- a free-standing (-101) film of 16 cation layers cut from monoclinic (P21/c) HfO2, bare: r2SCAN+rVV10 (remark: not checked against measurements) layer-averaged cation Bader charge (cation layer 7 from the surface, mean of top and bottom) 2.65 e, layer-averaged cation Bader charge (cation layer 8 from the surface, mean of top and bottom) 2.65 e
- fluorite-type CoSi2 (space group Fm-3m), Re on Co's site: r2SCAN (remark: not checked against measurements) algebraically smallest eigenvalue of Pij, the elastic dipole tensor (positive if the crystal expands) 5.4 eV, intermediate principal elastic dipole component (sign convention: positive = expansive) 12.9 eV, largest eigenvalue of the defect force-dipole tensor (positive when the defect expands the lattice) 16.8 eV
- the gas-phase reaction GeH3(SMe) → GeH2 + MeSH: r2SCAN-D4//PBE0-D3(BJ) (remark: not checked against measurements) reaction enthalpy change, ΔH_rxn (298 K) 204.8 kJ/mol
- low-density amorphous InGaZnO4 (5.24 g/cm³), O atom (bonded to 2 In and 1 Zn; 3.51 Å from the defect) at an O vacancy (charge 0; the missing O was bonded to 1 In, 1 Ga and 1 Zn; nearest metals In at 1.4 Å, Ga at 1.4 Å, Zn at 2.6 Å, Zn at 3.4 Å and Zn at 3.5 Å): LAK on r2SCAN geometries (remark: such values missed their lab check; a learned potential made the glass) nuclear quadrupole coupling constant C_Q of ¹⁷O 4.15 MHz
- borophosphosilicate glass with three B and two P to 14 Si (modelled as Si28B6P4O75), one He atom, at one cell's lowest site, centred 2.97 Å from the nearest atom of the undisturbed glass, closest contact He to O 2.97 Å, at rest: r2SCAN+rVV10 (remark: the glass is a bond-switching model) highest harmonic vibrational wavenumber of the guest in the rigid glass 100 cm^-1, harmonic vibrational frequency of the guest's 2nd highest mode with the glass atoms frozen 70 cm^-1, ω_harm of the guest (3rd highest mode, fixed host) 70 cm^-1
- scission of CHNH2* into CNH2* and H* on the (100) face of the δ phase of Ni2Si terminated by Ni (axes b < a < c): r2SCAN+rVV10//rev-vdW-DF2 (remark: not checked against measurements) ΔE of reaction with adsorbates at infinite separation 0.31 eV
- ScSi (space group Cmcm), 0.2 at.% excess Sc: PBEsol + dilute-defect thermodynamics (remark: the same calculation in r2SCAN missed its lab check on diffusion in compounds) effective activation energy for Sc vacancy-mediated diffusion along the a axis at 300 °C (formation + migration) 6.23 eV, apparent a-axis diffusion activation energy at 300 °C, Sc antisite–vacancy complex mechanism, formation plus migration 3.36 eV, effective activation energy for Sc interstitial-mediated diffusion along the a axis at 300 °C (formation + migration) 4.54 eV, effective activation energy for Si interstitial-mediated diffusion along the a axis at 300 °C (formation + migration) 6.30 eV
- polar Pca2₁ Hf0.5Zr0.5O2 with cation-site La and anion-site F fractions of 6.25% and 3.12% respectively, zero external stress, one Hf15Zr15La2O62F2 SQS supercell, one domain, index 1 for the long axis and 3 for the polar axis, pointing along P relative to fluorite: r2SCAN+rVV10 (remark: not checked against measurements) piezoelectric stress constant e33 -1.55 C m⁻², piezoelectric stress constant e31 -1.69 C m⁻², piezoelectric stress constant e32 -1.49 C m⁻², piezoelectric stress constant e15 -0.25 C m⁻², piezoelectric stress constant e24 0.72 C m⁻²
- gaseous Ga(GeH3)Cl2, name: dichloro(germyl)gallium: ωB97X-D3(BJ) zero-point vibrational energy 0.718 eV, lowest vibrational frequency in the harmonic approximation 28 cm^-1, max. harmonic vib. freq. 2206 cm^-1
- bimolecular gas-phase exchange VOCl3 + BH3 → VH(O)Cl2 + BH2Cl: PW6B95-D3(BJ)//ωB97X-D3(BJ) (remark: not checked against measurements) TS enthalpy at 298 K relative to separated reactants (singlet pathway, step 2 of 2) -28.9 kJ/mol
- gas-phase reaction MgCl(NCO) → MgCl + NCO: ωB97M(2)//PBE0-D3(BJ) (remark: not checked against measurements) bond dissociation enthalpy, ΔH_298 448.5 kJ/mol
- clean NiSi(010) surface (indexed in Pnma with b as the shortest axis), surface Si atom (bonded to 4 Ni and Si, and to C of the adsorbate; level with the adsorbate-free surface's top heavy atom) beside intact adsorbed HCOOH, adsorbed at a surface density of 0.89 × 10¹⁴ per cm²: PBEsol ΔSCF on r2SCAN+rVV10 geometries (remark: its lab check passed, but had no case like this; the thin slab distorts; the surface is metastable, as it has a lower form) Si 2p3/2 binding energy (referenced to the Fermi level, calibrated to one measured line) 99.41 eV, Si 2p3/2 chemical shift referenced to the substrate's own Si 2p3/2 line -0.35 eV